| crystal | space group | method | atomic volume [Å^3/atom] |
|---|---|---|---|
| Nb6IrNi | Pm-3 | r²SCAN | 17 |